Computed values

An In atom (bonded to 6 O at 2.10 to 2.31 Å) in amorphous InGaZnO4 (cooled at 3 K/ps) (defect-free, quenched sample 8) was studied in HSE06 on r2SCAN geometries (remark: such values missed their lab check, which had only other elements; a learned potential made the glass), where its QCC C_Q for In-115 equals -283 MHz.

Within LAK on r2SCAN geometries, an In atom (bonded to 5 O; 3.21 Å from the defect) at interstitial H (charge -1; as a hydroxyl; nearest metals In at 2.6 Å, In at 2.7 Å, In at 3.0 Å, In at 3.2 Å and In at 3.2 Å) in am-In2O3 (remark: such values missed their lab check, which had only other elements; a learned potential made the glass; it may ionize in a larger cell; metals trap two of the electrons, and in HSE06 such forms are almost never as stable as charge +1; includes a lasting rearrangement of the glass) is found to have a QCC C_Q for In-115 of 195 MHz.

An In atom (bonded to 5 O; 3.90 Å from the defect) at interstitial H (charge -1; as H on metal; nearest metals Ga at 1.5 Å, Ga at 2.6 Å, Ga at 2.9 Å, In at 2.9 Å and In at 3.3 Å) in amorphous In-Ga oxide (In:Ga = 2:1) was studied in HSE06 on r2SCAN geometries (remark: such values missed their lab check, which had only other elements; a learned potential made the glass; usually not the lowest form at this charge; includes a lasting rearrangement of the glass; the sign means little, as η is near 1), where its QCC C_Q for In-115 equals 261 MHz.

An In atom (bonded to 5 O; to 4 O without the defect; 3.71 Å from the defect) at an O vacancy holding two H (charge 0; as two H on metals; the missing O was bonded to 4 In; nearest metals In at 2.2 Å, In at 2.2 Å, In at 2.2 Å, In at 2.3 Å and In at 3.7 Å) in amorphous indium gallium zinc oxide with an atomic ratio of In:Ga:Zn = 4:1:1 was studied in LAK on r2SCAN geometries (remark: such values missed their lab check, which had only other elements; a learned potential made the glass; includes a lasting rearrangement of the glass), where its QCC C_Q for In-115 equals 254 MHz.

Within LAK on r2SCAN geometries, an In atom (bonded to 6 O; to 5 O without the defect; 2.71 Å from the defect) at an O vacancy holding two H (charge +2; as one H on metal and a hydroxyl; the missing O was bonded to 3 In and 1 Zn; nearest metals In at 2.0 Å, In at 2.5 Å, In at 2.6 Å, Zn at 2.6 Å and In at 3.6 Å) in amorphous indium gallium zinc oxide with an atomic ratio of In:Ga:Zn = 5:1:3 (remark: such values missed their lab check, which had only other elements; a learned potential made the glass) is found to have a QCC C_Q for In-115 of 79 MHz.

Within r²SCAN, an In atom (bonded to 6 O at 2.08 to 2.37 Å) (the lower in coupling of 2 such) in indium gallium oxide (amorphous, 3 In per 1 Ga) (non-defective cell, melt-quench realization 3) (remark: such values missed their lab check, which had only other elements; a learned potential made the glass; the sign means little, as η is near 1) is found to have a QCC C_Q for In-115 of 147 MHz and a quadrupole asymmetry parameter η of 0.98.

Within LAK on r2SCAN geometries, an In atom (bonded to 6 O; 2.73 Å from the defect) at an O vacancy holding two H (charge +2; as one H on metal and a hydroxyl; the missing O was bonded to 2 In, 1 Ga and 1 Zn; nearest metals In at 2.0 Å, In at 2.2 Å, Ga at 2.2 Å, Zn at 2.9 Å and Ga at 3.4 Å) in amorphous In-Ga-Zn oxide (In:Ga:Zn = 3:1:2) (remark: such values missed their lab check, which had only other elements; a learned potential made the glass) is found to have a QCC C_Q for In-115 of -164 MHz.

Within r²SCAN, an In atom (bonded to 5 O; 3.48 Å from the defect) at interstitial H (charge +1; as a hydroxyl; nearest metals Ga at 2.4 Å, In at 2.7 Å, In at 2.8 Å, Ga at 2.9 Å and Zn at 3.0 Å) in amorphous indium gallium zinc oxide with an atomic ratio of In:Ga:Zn = 2:1:1 (remark: such values missed their lab check, which had only other elements; a learned potential made the glass) is found to have a QCC C_Q for In-115 of 255 MHz and a quadrupole asymmetry parameter η of 0.41.

An In atom (bonded to 6 O; 3.80 Å from the defect) at interstitial H (charge -1; as a hydroxyl; nearest metals In at 2.7 Å, In at 2.8 Å, In at 2.9 Å, Ga at 2.9 Å and Zn at 3.1 Å) in amorphous In-Ga-Zn oxide (In:Ga:Zn = 3:1:1) was studied in LAK on r2SCAN geometries (remark: such values missed their lab check, which had only other elements; a learned potential made the glass; it may ionize in a larger cell; metals trap two of the electrons, and in HSE06 such forms are almost never as stable as charge +1; includes a lasting rearrangement of the glass), where its QCC C_Q for In-115 equals 212 MHz.

Within HSE06 on r2SCAN geometries, an In atom (bonded to 5 O at 2.11 to 2.24 Å) in indium zinc oxide (amorphous, 1 In per 1 Zn) (non-defective cell, melt-quench realization 4) (remark: such values missed their lab check, which had only other elements; a learned potential made the glass) is found to have a QCC C_Q for In-115 of 187 MHz.

Within r²SCAN, an In atom (bonded to 5 O and 1 H; to 6 O without the defect; 1.84 Å from the defect) at an O vacancy holding one H (charge -1; as H on metal; the missing O was bonded to 1 In and 3 Zn; nearest metals Zn at 1.6 Å, Zn at 1.8 Å, In at 2.0 Å, Zn at 2.2 Å and Zn at 3.1 Å) in amorphous indium gallium zinc oxide with an atomic ratio of In:Ga:Zn = 5:1:6 (remark: such values missed their lab check, which had only other elements; a learned potential made the glass; it may ionize in a larger cell; metals trap two of the electrons, and in HSE06 such forms are almost never as stable as charge +1) is found to have a QCC C_Q for In-115 of 115 MHz and a quadrupole asymmetry parameter η of 0.63.

Within LAK on r2SCAN geometries, an In atom (with a share of the trapped electrons; neighbours O at 2.10, 2.17, 2.31 and 2.37 Å; nearest metal In at 2.78 Å; 2.68 Å from the defect) at interstitial H (charge -1; as a hydroxyl; nearest metals Ga at 2.5 Å, In at 2.7 Å, Ga at 2.8 Å, In at 3.1 Å and Ga at 3.3 Å) in indium gallium oxide (amorphous, 1 In per 1 Ga) (remark: such values missed their lab check, which had only other elements; a learned potential made the glass; it may ionize in a larger cell; metals trap two of the electrons, and in HSE06 such forms are almost never as stable as charge +1; includes a lasting rearrangement of the glass; the sign means little, as η is near 1) is found to have a QCC C_Q for In-115 of -340 MHz and a quadrupole asymmetry parameter η of 0.85.

An In atom (bonded to 6 O at 2.12 to 2.27 Å) in amorphous indium gallium zinc oxide with an atomic ratio of In:Ga:Zn = 2:2:1 (non-defective cell, melt-quench realization 1) was studied in LAK on r2SCAN geometries (remark: such values missed their lab check, which had only other elements; a learned potential made the glass), where its QCC C_Q for In-115 equals 165 MHz.

An In atom (bonded to 5 O; to 6 O without the defect; 2.42 Å from the defect) at an O vacancy holding one H (charge +1; as H on metal; the missing O was bonded to 2 In and 2 Zn; nearest metals Zn at 2.0 Å, Zn at 2.1 Å, In at 2.1 Å, In at 2.4 Å and Zn at 3.4 Å) in amorphous In-Zn oxide (In:Zn = 1:2) was studied in r²SCAN (remark: such values missed their lab check, which had only other elements; a learned potential made the glass), where its QCC C_Q for In-115 equals -259 MHz and its quadrupole asymmetry parameter η equals 0.69.

An In atom (bonded to 5 O; to 6 O without the defect; 3.65 Å from the defect) at interstitial H (charge +1; as a hydroxyl; nearest metals Ga at 2.3 Å, Ga at 2.5 Å, Zn at 2.7 Å, Ga at 3.3 Å and In at 3.3 Å) in amorphous indium gallium zinc oxide with an atomic ratio of In:Ga:Zn = 2:1:2 was studied in LAK on r2SCAN geometries (remark: such values missed their lab check, which had only other elements; a learned potential made the glass; includes a lasting rearrangement of the glass), where its QCC C_Q for In-115 equals -177 MHz.

Within HSE06 on r2SCAN geometries, an In atom (neighbours O at 2.01, 2.07, 2.08 and 2.58 Å; H at 1.89 Å; nearest metal Ga at 3.07 Å; 1.89 Å from the defect) at an O vacancy holding one H (charge +1; as H on metal; the missing O was bonded to 2 In and 2 Zn; nearest metals In at 2.0 Å, Zn at 2.2 Å, In at 2.3 Å, Zn at 2.6 Å and In at 3.4 Å) in amorphous indium gallium zinc oxide with an atomic ratio of In:Ga:Zn = 4:2:3 (remark: such values missed their lab check, which had only other elements; a learned potential made the glass; the sign means little, as η is near 1) is found to have a QCC C_Q for In-115 of 159 MHz and a quadrupole asymmetry parameter η of 0.98.

An In atom (bonded to 5 O; 3.29 Å from the defect) at interstitial H (charge -1; as a hydroxyl; nearest metals Zn at 2.5 Å, Zn at 2.6 Å, In at 2.6 Å, In at 2.6 Å and In at 2.8 Å) in indium zinc oxide (amorphous, 2 In per 1 Zn) was studied in r²SCAN (remark: such values missed their lab check, which had only other elements; a learned potential made the glass; it may ionize in a larger cell; metals trap two of the electrons, and in HSE06 such forms are almost never as stable as charge +1; includes a lasting rearrangement of the glass), where its QCC C_Q for In-115 equals 89 MHz and its quadrupole asymmetry parameter η equals 0.41.